First-principles data

DFT-r2SCAN run on Dy2O3 in Ia-3, Cu on Dy's site, on the 8a site with 6 O neighbours at a mean 2.28 Å finished: distance from the Cu atom to its nearest neighbour, O (charge -1) = 2.09 Å, displacement of the Cu atom from the lattice site (charge -1) = 0.00 Å, distance from the Cu atom to its nearest neighbour, O (charge -2) = 1.87 Å, displacement of the Cu atom from the lattice site (charge -2) = 1.16 Å
DFT-r2SCAN run on rutile titania, Cu dopant on a Ti site (Cu_Ti) (remark: this charge state isn't settled) finished: distance from the Cu atom to its nearest neighbour, O (charge +1) = 1.90 Å, displacement of the Cu atom from the lattice site (charge +1) = 0.18 Å
DFT-HSE06 run on YAG (Y3Al5O12) in Ia-3d, Cu on Y's site (remark: this charge state isn't settled) finished: distance from the Cu atom to its nearest neighbour, O (charge -1) = 1.94 Å, displacement of the Cu atom from the lattice site (charge -1) = 0.78 Å, distance from the Cu atom to its nearest neighbour, O (charge -2) = 2.26 Å, displacement of the Cu atom from the lattice site (charge -2) = 0.15 Å